{"formula": "4H-carborundum", "case": "interstitial Cu atom, 4H polytype, charge +1, no free-carrier scattering, averaged over directions", "xc": "r²SCAN + T-matrix and Boltzmann transport", "remark": "this method missed its lab check on dopants that give free carriers; the defect's scattering is probably a little low", "phonon thermal conductivity at 300 K and a defect density of 1 × 10¹⁷ cm⁻³ [W/mK]": 426, "κph (T = 300 K, n_def = 1 × 10¹⁸ cm⁻³) [W/mK]": 404, "phononic thermal conductivity at 300 K with 1 × 10¹⁹ defects per cubic centimetre [W/mK]": 326, "lattice heat conductivity for 1 × 10²⁰ defects per cubic centimetre at 300 K [W/mK]": 184}